First-principles data

When the vacancy-type Frank partial dislocation in BAs (F-43m) (Burgers vector 1/3⟨111⟩, line along ⟨110⟩, fault plane (111), core structure: 5/7 ring, with every atom fourfold, dipole array with cores 14 Å apart) is calculated with r²SCAN (remark: the same calculation in HSE06 missed its lab check; the cell has little or no gap, so it may not be converged), the HOMO position above bulk E<sub>v</sub>, both cores considered, bulk bandgap 1.4 eV is 0.25 eV and the lowest unoccupied level relative to the bulk VBM (over both cores, bulk band gap 1.4 eV) is 0.32 eV.
When the 90° Shockley partial dislocation in Ge (Fd-3m) (Burgers vector 1/6⟨112⟩, line along ⟨110⟩, glide plane (111), core structure: glide set, with the single-period reconstruction, dipole array with cores 20 Å apart) is calculated with r²SCAN (remark: the same calculation in HSE06 missed its lab check), the highest occupied level relative to the bulk VBM (bulk band gap 0.34 eV) is 0.02 eV and the E<sub>LUMO</sub> − E<sub>VBM</sub>(bulk) (bulk E<sub>g</sub> = 0.34 eV) is 0.25 eV.